Formula  Symmetry  Case  Method  Result
cubic La7Mg  Fm-3m, No. 225  neutral Mg vacancy, 32-atom cell  HSE  density of states within about 0.4 eV of the Fermi level 1.110 states/eV per atom
hexagonal NiS6Ta3  P6322, No. 182  neutral antisite Ni on the Ta sublattice (site 2 of 2), 40-atom cell  HSE  density of states within about 0.4 eV of the Fermi level 0.221 states/eV per atom; spin polarisation near the Fermi level 4.44 %; net spin moment of the cell 6.612 μB; largest spin moment on one atom 1.453 μB